Simulation summary

We ran DFT (r2SCAN) on a neutral vacant Zn site (Vac_Zn) (site 1 of 3) in Zn3Mg3Se5O in R3 (periodic cell with 24 atoms) (remark: doubtful) and found that its net spin magnetization integrated over the cell is 1.953 μ_B.
When a 2D slab of MoSTe in R3m (thickness of 2 layers) is calculated with HSEsol, the computed smallest direct gap is 0.884 eV.
When a SnHfO4(010) slab in P2_1/m (5.2 Å thick layer) is calculated with RPBE (remark: doubtful: it includes the strain energy of another functional's geometry), the surface energy is 1.3 J m-2.
We ran DFT (LDA) on a Cd-on-Mg substitution (Cd_Mg) (site 2 of 2) in SnAlMg6 in P-6m2 (on 1 of 18 sublattice sites) and found that its density of states within about 0.4 eV of the Fermi energy is 0.434 states/eV per atom.